When Nb (columbium) (space group Fddd, no. 70) (+0.75% biaxial strain in the (010) plane) is calculated with PET-OMAD-S (machine-learned potential) (remark: without LO-TO splitting), the highest phonon wavenumber at q = 0 (without LO–TO splitting) is 205 cm⁻¹.